Simulation summary

Task: estimate the rev-vdW-DF2//r2SCAN+rVV10 result for the etch step (*O)3Si(OCH3) + H2O(g) → (*O)2Si(OCH3)(OH) + *OH (H2O breaking the Si-O back bond) on α-cristobalite SiO2(101) with 4.9 OCH3 per nm² (supercell cross-section 1.63 nm²) (remark: not checked against measurements).
Answer: adsorption energy of the pre-reaction complex (negative if exothermic) -0.39 eV, product energy minus the sum of the isolated reactant energies 0.24 eV and ΔE_rxn (separated reactants → product, best site found) 0.09 eV